{"compound": "SrPdS₂O₈", "space_group": "R3̄", "method": "r²SCAN", "S–O nearest-neighbor distance [angstrom]": 1.48, "Pd–O nearest-neighbor distance [angstrom]": 2.24, "Sr–O nearest-neighbor distance [angstrom]": 2.80}
{"compound": "CeLaBr₆", "space_group": "Amm2", "method": "r²SCAN+rVV10", "mean Bader atomic volume of lanthanum [Å³]": 20.9, "mean Bader atomic volume of cerium [Å³]": 20.3, "mean Bader atomic volume of bromine [Å³]": 33.7}
{"compound": "C2H8Cl2N4O2Zn", "space_group": "P-1", "method": "r²SCAN+rVV10 shifted to the HSE06 gap", "direct absorption onset at α = 1 μm⁻¹ [eV]": 6.77, "calculated onset–gap separation (E_onset − E_gap) [eV]": 0.32, "direct absorption onset at α = 10 μm⁻¹ [eV]": 7.10, "α_dir(589 nm) [per μm]": 0.00, "theoretical maximum power conversion efficiency of a 0.5 μm thick solar cell from direct absorption [%]": 0.0}
{"compound": "Ir₂K₃H₉", "space_group": "P6₃/mmc", "method": "r²SCAN", "mean Bader atomic volume of potassium [Å³]": 21.7, "mean Bader atomic volume of iridium [Å³]": 21.5, "mean Bader atomic volume of hydrogen [Å³]": 10.0}
{"compound": "CaY4Sb5", "space_group": "Immm", "method": "r²SCAN+rVV10", "Fermi-level density of states g(EF) in the presence of SOC [per eV per atom]": 0.26}
{"compound": "CsC2AsH6Se2", "space_group": "C2/c", "method": "HSE06", "calculated direct gap Eg^dir [eV]": 3.43, "calculated Eg^SOC [eV]": 3.39}
{"compound": "Ba2PN3", "space_group": "Cmcm", "method": "r²SCAN", "P–N nearest-neighbor distance [angstrom]": 1.62, "Ba–N nearest-neighbor distance [angstrom]": 2.74}
{"compound": "InCu₂YBa₂O₇", "space_group": "P4/mmm", "method": "HSE06", "calculated direct gap Eg^dir [eV]": 3.12}